At the r2SCAN+rVV10 level, one H2O molecule in amorphous-phase AlN (remark: not checked against measurements; a learned potential made the glass; for the intact gas, which may also react with the glass) shows a median lowest-site insertion energy E<sub>ins</sub> (5 cells, free-gas reference, negative = bound) of 0.69 eV and a solution energy E<sub>sol</sub> including ZPE at the lowest-energy site (vs. the free gas, negative = bound, median of 5 cells) of 0.76 eV.
According to ωB97M-V//ωB97X-D3(BJ), gaseous GaBrI (name: bromoiodogallium) (remark: not checked against measurements; probably a little low, as the bonds to iodine come out too short) has a vertical EA of 2.48 eV and a negative-ion vertical detachment energy of 3.58 eV.